DFT results

| Crystal | System | Theory | Remark | ΔS_r(T = 298 K, P = 1 bar) [J/(mol K)] | ΔZPE of reaction [kJ mol⁻¹] |
|---|---|---|---|---|---|
| gas-phase ligand-exchange reaction PtCl2(CO)2 + Zn(C2H5)2 → Pt(C2H5)Cl(CO)2 + Zn(C2H5)Cl | - | ωB97X-D3(BJ) | - | -0.2 | 3.7 |
| gas-phase protolysis Ru(C2H5)Cp(CO)2 + N2H4 → Ru(NH2NH)Cp(CO)2 + C2H6 | - | ωB97X-D3(BJ) | - | -8.9 | -2.9 |
| gas-phase ligand-exchange reaction SnCl2 + Si2H6 → SnHCl + SiH3SiH2Cl | - | ωB97X-D3(BJ) | - | 16.4 | -3.2 |
| gas-phase abstraction Ir(MeCp)(cod) + CH3 → Ir(cyclo[C(CH2)CHCHCHCH])(cod) + CH4 | cod: 1,5-cyclooctadiene | ωB97X-D3(BJ) | - | -8.9 | 3.6 |
| abstraction reaction TiI4 + H → TiI3 + HI in the gas phase | - | ωB97X-D3(BJ) | - | 63.8 | 11.3 |
| the gas-phase oxidative addition RhCp + CH4 → RhH(CH3)Cp | - | ωB97X-D3(BJ) | - | -132.0 | 1.4 |
| the gas-phase abstraction RhCl3 + SiCl3 → RhCl2 + SiCl4 | - | ωB97X-D3(BJ) | a ground state's spin is unsure | -31.1 | 2.1 |
| gas-phase reaction HfCl4 + Si(OCH3)(OSiH3)3 → Hf(OSi(OSiH3)3)Cl3 + CH3Cl | second reactant: a molecular model of a methoxy group; surface modeled: silica | ωB97X-D3(BJ) | - | -34.6 | -1.4 |
| gas-phase ligand exchange Ru(EtCp)(dmpd) + AlH3 → RuH(dmpd) + AlH2(EtCp) | dmpd: 2,4-dimethylpentadienyl | ωB97X-D3(BJ) | - | 58.2 | 0.6 |
| gas-phase formation of Nb(CH3O)Cl4 and HCl from NbCl5 and CH3OH by protonolysis | - | ωB97X-D3(BJ) | - | -5.0 | -9.2 |
| gas-phase ligand-exchange reaction TiF4 + AlI3 → TiF3I + AlFI2 | - | ωB97X-D3(BJ) | - | 24.8 | 0.2 |
| gas-phase ligand-exchange reaction TaF5 + SiH(CH3)3 → TaHF4 + SiF(CH3)3 | - | ωB97X-D3(BJ) | - | 11.1 | -0.7 |
| gas-phase reaction Hf(CH3O)3Cp + SiF(OH)(OSiH3)2 → Hf(OSiF(OSiH3)2)(CH3O)3 + CpH | second reactant: a molecular model of a silanol beside a fluoride; surface modeled: silica | ωB97X-D3(BJ) | - | -48.8 | 2.2 |
| gas-phase formation of TaBr4Cl and HBr from TaBr5 and HCl by protonolysis | - | ωB97X-D3(BJ) | - | 8.4 | -0.6 |
| the gas-phase ligand exchange HfI4 + Al(CH3)2Cl → HfClI3 + Al(CH3)2I | - | ωB97X-D3(BJ) | - | 17.3 | 0.2 |
| the gas-phase protolysis Ti(N(CH3)2)4 + N2H4 → Ti(N(CH3)2)3(NH2NH) + HN(CH3)2 | - | ωB97X-D3(BJ) | - | 11.5 | 1.6 |
| the gas-phase abstraction Ru(C2H5)Cp(CO)2 + CH3 → Ru(C2H4)Cp(CO)2 + CH4 | - | ωB97X-D3(BJ) | - | 3.5 | 0.8 |
| the gas-phase protolysis SnCl4 + HI → SnCl3I + HCl | - | ωB97X-D3(BJ) | - | 8.2 | 2.0 |
| the gas-phase ligand exchange WCl6 + Al(CH3)3 → W(CH3)Cl5 + Al(CH3)2Cl | - | ωB97X-D3(BJ) | - | 27.3 | 5.5 |
| the gas-phase ligand exchange Rh(CH2CHCH2)(CO)2 + Si2H6 → RhH(CO)2 + CH2CHCH2SiH2SiH3 | - | ωB97X-D3(BJ) | - | 46.6 | -3.2 |
| gas-phase formation of MoO(HCOO)F3 and HF from MoOF4 and HCOOH by protonolysis | - | ωB97X-D3(BJ) | - | -22.0 | -7.0 |
| ligand exchange between Al(CH3)2Cl and SiH3N(CH3)2 to give Al(N(CH3)2)(CH3)2 and SiH3Cl in the gas phase | - | ωB97X-D3(BJ) | - | -25.5 | 0.1 |
| the gas-phase protolysis Ni(tmeda)Cl2 + HCOOH → Ni(tmeda)(HCOO)Cl + HCl | tmeda: tetramethylethylenediamine | ωB97X-D3(BJ) (ωB97X-V for some structures) | - | -26.7 | -14.2 |
| the gas-phase ligand exchange CoCl2 + BH3 → CoHCl + BH2Cl | - | ωB97X-D3(BJ) | - | 19.3 | -2.0 |
| addition reaction VOCl3 + N2H4 → V(NH2NH)(OH)Cl3 in the gas phase | - | ωB97X-D3(BJ) | - | -169.7 | 3.6 |
| the gas-phase ligand exchange TiF4 + SiH2Cl2 → TiClF3 + SiH2ClF | - | ωB97X-D3(BJ) | - | 16.3 | 0.8 |
| gas-phase reaction Hf(CH3)2Cp2 + C6H5OH → Hf(OC6H5)(CH3)2Cp + CpH | second reactant: a molecular model of a phenolic hydroxyl; surface modeled: an oxidised carbon mask, or a resist | ωB97X-D3(BJ) | - | 28.0 | -10.8 |
| vapor-phase oxidative addition (OA) step CuCl + H2 → CuH2Cl | - | ωB97X-D3(BJ) | a species has a lower, rearranged form; a species is a high-lying triplet, not what would really form | -77.3 | -3.7 |
| the gas-phase insertion BCl3 + SiCl2 → BCl2SiCl3 | - | ωB97X-D3(BJ) | - | -157.7 | 6.0 |
| gas-phase ligand-exchange reaction MoCl4 + AlH3 → MoHCl3 + AlH2Cl | - | ωB97X-D3(BJ) | - | 26.6 | 4.0 |
| gas-phase reaction Si(CH3)2(N(CH3)2)2 + SiF(OSiH3)3 → SiF(CH3)2(N(CH3)2) + Si(OSiH3)3(N(CH3)2) | second reactant: a molecular model of a fluoride; surface modeled: silica | ωB97X-D3(BJ) | - | 13.8 | 0.6 |
| bimolecular gas-phase insertion step GeH2 + SiH4 → GeH3SiH3 | - | ωB97X-D3(BJ) | - | -134.1 | 14.6 |